## Bi2STeI2, neutral S on the Te site in a sheet, 36-atom host supercell
HSE06 results
theoretical largest spacing between adjacent energy levels near the Fermi level: 2.029 eV
theoretical HOMO-LUMO energy gap ΔE_HL: 2.029 eV

## Y2V2O7 (space group C2/m), (110) surface, 16.0 Å film
PBEsol results
largest atomic spin magnetic moment: 1.059 μ_B

## HfZr3Ti4Pd4 (space group I4mm)
PET-OMat-S (machine-learned potential) results
aggregate shear-wave velocity V_S: 2.384 km/s
Θ_D (elastic): 303.3 K

## Sc4CoRh5Sn4 (space group Pm)
PET-OMat-S (machine-learned potential) results
aggregate shear-wave velocity V_S: 2.757 km/s
Θ_D (elastic): 347.8 K